Calculated properties

low-density a-InGaZnO4 (ρ = 4.75 g/cm³), O atom (bonded to 1 In and 2 Ga at 1.81 to 2.08 Å), defect-free, melt-quenched sample 4 / HSE06 on r²SCAN geometries (remark: such values missed their lab check; a learned potential made the glass) / quadrupole coupling C_Q of ¹⁷O 4.22 MHz